LaOF(100)/Zn2SnO4(001) [spinel (100)] by r2SCAN+rVV10 → work of separation per unit area 1.78 J m⁻², shortest distance across the interface 1.97 Å, interface dipole potential step ΔV -1.22 eV
CaI2(0001) on top of ZnO(11-20) by r2SCAN+rVV10 with HSE06 band edges → valence band offset of CaI2 with respect to ZnO -0.35 eV, conduction band offset of CaI2 with respect to ZnO 1.40 eV